First-principles data

PET-OMAD-S (machine-learned potential) gives tetragonal ordered ScAl0.5In2.5 (I4/mmm, tetragonal) a speed of sound (shear waves, polycrystal) of 2.104 km/s and a Debye temperature derived from elastic moduli of 253.9 K. PBE gives GaBP2 (P-4m2) (remark: doubtful: the cell and its end members may not have kept one structure) a mixing enthalpy with respect to F-43m BP and F-43m GaP of 243.0 meV atom⁻¹. MACE-MPA-0 (machine-learned potential) gives L12 Ag3In (remark: without LO-TO splitting) a highest-frequency Γ mode without LO–TO splitting of 132 cm⁻¹. PET-MAD-S 1.6 (machine-learned potential) gives YScGaN3 (P3m1) (-2.25% biaxial strain in the (0001) plane) an energy relative to the unstrained structure of 17.19 meV atom⁻¹ and an average in-plane normal stress (+ tensile, − compressive) of -10.86 GPa.